compound  space group  system  theory  result
sapphire (alumina)  -  Se substituting for O (SeO), charge-neutral  hybrid DFT (HSE06)  on-site IFC of Se (softest axis) 13.3 eV/Å²; intermediate principal value of the onsite force-constant tensor Φii of the selenium atom 31.8 eV/Å²; Se self-force constant along the stiffest principal axis 43.6 eV/Å²
cubic boron arsenide  -  Se substituting for As (SeAs), in the q = +1 charge state  DFT (r2SCAN)  Se self-force constant (same in all directions) 15.9 eV/Å²
4H-silicon carbide  P6_3mc  Se substituting for C (SeC), 4H, C(h) site, q = +2  hybrid DFT (HSE06)  on-site IFC of Se (softest axis) 22.3 eV/Å²; intermediate principal value of the onsite force-constant tensor Φii of the selenium atom 22.6 eV/Å²; Se self-force constant along the stiffest principal axis 22.6 eV/Å²
bixbyite indium oxide  Ia-3  Se substituting for O (SeO), charge-neutral  DFT (r2SCAN)  on-site IFC of Se (softest axis) 8.8 eV/Å²; intermediate principal value of the onsite force-constant tensor Φii of the selenium atom 11.2 eV/Å²; Se self-force constant along the stiffest principal axis 24.6 eV/Å²
gallium nitride  -  Se substituting for N (SeN), in the q = +1 charge state  hybrid DFT (HSE06)  on-site IFC of Se (softest axis) 17.7 eV/Å²; intermediate principal value of the onsite force-constant tensor Φii of the selenium atom 17.7 eV/Å²; Se self-force constant along the stiffest principal axis 18.0 eV/Å²
zinc oxide  -  Se substituting for O (SeO), charge-neutral  DFT (r2SCAN)  on-site IFC of Se (softest axis) 13.3 eV/Å²; intermediate principal value of the onsite force-constant tensor Φii of the selenium atom 13.5 eV/Å²; Se self-force constant along the stiffest principal axis 13.5 eV/Å²
gallium arsenide  -  Se substituting for As (SeAs), in the q = +1 charge state  DFT (PBEsol)  Se self-force constant (same in all directions) 7.2 eV/Å²